* Cs3RbN6I2 in P4, #75: r²SCAN calculated lowest direct bandgap 4.724 eV
* NaAlS2 in R3m, #160: LAK calculated lowest direct bandgap 3.827 eV
* In2AlP2As in P3m1, #156, -1.5% biaxial strain in the (0001) plane: HSE06 calculated lowest direct bandgap 1.875 eV
* Al2PAs in I-42d, #122: HSE06 calculated lowest direct bandgap 2.170 eV
* C2H6Zn in P2_1/c, #14, at 1 GPa: DSH calculated lowest direct bandgap 7.272 eV
* β-Ga2O3 in C2/m, #12, -2.4% biaxial strain in the (100) plane: optB86b-vdW calculated lowest direct bandgap 2.490 eV [experiment: unstrained Ga2O3 (β, monoclinic, C2/m): smallest direct gap 4.76 eV]
* NaAgTe in Cmme, #67: GGA-PBEsol calculated lowest direct bandgap 2.226 eV
* In2GaAsP2 in Imm2, #44: r2SCAN+D3(BJ) calculated lowest direct bandgap 0.960 eV
* InAl3As4 in Amm2, #38, on the lattice of InAl3P4: M11 calculated lowest direct bandgap 5.903 eV
* Zn2Si2PAs3 in C2, #5, +3% biaxial strain in the (001) plane, other dimensions held: GW (G₀W₀@r2SCAN) calculated lowest direct bandgap 1.798 eV
* Ca2LaNbO6 in R3, +2% biaxial strain in the (0001) plane: HSE06 calculated lowest direct bandgap 5.354 eV
* MgCd2ZnS4 in Pm: OFR2 calculated lowest direct bandgap 1.833 eV